First-principles data

SCAN gives Mg3S2Se (P-6m2) a formation energy of -1.5 eV per atom.
GGA-PBEsol gives HgSiN<sub>2</sub> (P3m1) (external pressure of 10 GPa) (remark: doubtful) an electronic DOS in a window of about ±0.2 eV centered on the Fermi energy of 0.078 states/eV per atom.
GGA-PBEsol predicts that IrCu<sub>3</sub> (Cmmm) (external pressure of 12 GPa) has an atomic volume of 12 A^3/atom.
GGA-PBEsol predicts that Lu<sub>3</sub>InN<sub>4</sub> (I4/mmm) has a B<sub>0</sub> of 181 GPa.